We ran optB88-vdW//r2SCAN+rVV10 on tetrakis(dimethylamido)hafnium adsorbed on a full inhibitor layer of benzaldehyde (bound by benzaldehyde → C7H5O* + ½ H2; 2.5 per nm²) on bare Ru(0001) (1.57 nm² cell) (remark: not checked against measurements) and found that its E$_{ads}$ of the molecule (negative = bound) is -1.10 eV.